{"formula": "(010)-oriented SrCa5Zn6 surface", "sg": "Cmmm", "case": "7.8 Å film", "xc": "HSE06", "density of states within about 0.2 eV of the Fermi level [states/eV per atom]": 0.641}
{"formula": "(111)-oriented Pd6Ag2B surface", "sg": "Fm-3m", "case": "18.5 Å film", "xc": "MGGAC", "remark": "doubtful", "density of states within about 0.2 eV of the Fermi level [states/eV per atom]": 0.386}
{"formula": "Ca2Au2Zn", "case": "(100) slab, about 11 Å thick (on the ordered crystal's own axes), with Ba for the outermost Ca", "xc": "r²SCAN", "remark": "doubtful", "density of states within about 0.2 eV of the Fermi level [states/eV per atom]": 0.571}
{"formula": "Hf3TaSe4Te4", "sg": "Cm", "case": "nanosheet, 2 layers", "xc": "MS1", "density of states within about 0.2 eV of the Fermi level [states/eV per atom]": 0.366}
{"formula": "(100)-oriented TiNbSb surface", "sg": "I4mm", "case": "5.3 Å film", "xc": "r²SCAN", "density of states within about 0.2 eV of the Fermi level [states/eV per atom]": 1.093}
{"formula": "RhPd5", "sg": "P4/mmm", "xc": "r²SCAN", "density of states within about 0.2 eV of the Fermi level [states/eV per atom]": 1.879}
{"formula": "(111)-oriented Ni6In2N surface", "sg": "Fm-3m", "case": "17.3 Å film", "xc": "PBEsol", "density of states within about 0.2 eV of the Fermi level [states/eV per atom]": 0.727}
{"formula": "(010)-oriented LiFePb2O6 surface", "sg": "C2/c", "case": "7.9 Å film", "xc": "PBEsol", "remark": "not the ground state", "density of states within about 0.2 eV of the Fermi level [states/eV per atom]": 0.222, "spin polarisation near the Fermi level [%]": 9.29, "largest spin moment on one atom [μB]": 2.870}